Calculated properties

Task: estimate the PBEsol result for Cd5LiO3F5 (space group R3m) ((0001) plane strained biaxially by +1%, remaining dimensions unchanged).
Answer: conduction-band effective mass 0.25 mₑ

Task: estimate the TPSS result for TiZr2GeO8 (space group Cm) ((100) plane strained biaxially by +3%, remaining dimensions unchanged).
Answer: conduction-band effective mass 1.38 mₑ

Q: What does PBEsol give for a sheet of W2MoS3Se3 (+1% biaxial strain in its plane)?
A: The conduction-band effective mass is 0.40 mₑ.

Q: What does PBE give for ordered W0.5Mo0.5O3 (space group Amm2) (strained +3.38% in shear between [010] and [001]) (remark: doubtful)?
A: The conduction-band effective mass is 0.44 mₑ.

Task: estimate the PBEsol result for ZnIn2Se4 (zinc indium selenide) (space group Aem2) (+2.4% (001) biaxial strain).
Answer: conduction-band effective mass 0.10 mₑ

Q: What does PBE give for ordered Hf0.5Zr0.5SSe (space group Cm) (remark: doubtful)?
A: The conduction-band effective mass is 0.48 mₑ.

Task: estimate the PBE result for cubic perovskite SnPbO3.
Answer: conduction-band effective mass 0.23 mₑ

Q: What does r²SCAN give for Sc2GaBN4 (space group Pm) (in the unit cell of GaAl2BN4)?
A: The conduction-band effective mass is 0.60 mₑ.

Q: What does LDA give for ordered Hf0.5Zr0.25Ti0.25O2 (space group P-42m) ([100] axis strained uniaxially by +0.75%) (remark: doubtful)?
A: The conduction-band effective mass is 2.01 mₑ.

Task: estimate the PBEsol result for Ag2GaAlTe4 (space group I-4).
Answer: conduction-band effective mass 0.08 mₑ

Task: estimate the LDA result for ordered WSe1.25Te0.75 (space group Pm) (remark: doubtful).
Answer: conduction-band effective mass 0.59 mₑ

Task: estimate the GFN1-xTB (tight binding) result for GeSi2N4 (space group R3m) (pressurized to 16 GPa).
Answer: conduction-band effective mass 0.65 mₑ

Q: What does PBEsol give for La2ScAlO6 (lanthanum scandium aluminum oxide) (space group P4/mmm)?
A: The conduction-band effective mass is 0.56 mₑ.

Task: estimate the RPBE result for Ga2AlPAs2 (space group Imm2) (-1% biaxial strain in the (001) plane).
Answer: conduction-band effective mass 0.07 mₑ

Task: estimate the PBEsol result for InGaO3 (indium gallium oxide) (space group R3c).
Answer: conduction-band effective mass 0.18 mₑ

Q: What does PBEsol give for LuScTa2O8 (space group P2) (-1.5% biaxial strain in the (001) plane)?
A: The conduction-band effective mass is 1.47 mₑ.